RbMgSb (P4/nmm), (100) surface, 12.1 Å film; HSEsol+SOC; electron affinity 2.46 eV
AlIn2PAs2 (No. 156), Si(As) defect (site 3 of 4), 1 of 16 replaced; HSE06 hybrid DFT; calculated gap between filled and empty levels 0.000 eV
Bi2ZnLa6(10-10) surface (No. 189), film 7.5 angstroms in thickness; HISS; calculated band gap 0.00 eV
pyrite-type palladium dinitride (No. 205); DFT-LDA; calculated gap between filled and empty levels 0.088 eV
GaAl7N4P4 (No. 1); r2SCAN meta-GGA; volume 14.8 Å³/atom
tantalum digermanide (No. 153), Li(Ge) defect, 1 of 18 replaced; DFT (PBEsol); substitution energy 0.21 eV
silver(I) dicyanamide (No. 62), Mg(Ag) defect, 1 of 8 replaced; r2SCAN meta-GGA; net spin moment of the cell 1 μB; largest spin moment on one atom 0.063 μB
TiTa2SiC4 (No. 156), W(Ta) defect (site 1 of 2), 1 of 8 replaced; r2SCAN meta-GGA; lattice constant a 3.279 Å; lattice constant c 11.04 Å; mean distance from the doped site to its 4 nearest neighbours 2.005 Å; change in volume per atom -0.642 %